low-density a-InGaZnO$_4$ model with ρ = 4.75 g·cm⁻³, In atom (bonded to 6 O; 3.67 Å from the defect) at interstitial H (charge +1; as a hydroxyl; nearest metals Zn at 2.4 Å, Zn at 2.4 Å, Ga at 2.7 Å, In at 2.9 Å and Zn at 3.4 Å)
functional: LAK on r2SCAN geometries
remark: such values missed their lab check, which had only other elements; a learned potential made the glass
quadrupole coupling constant C_Q of ¹¹⁵In: -250 MHz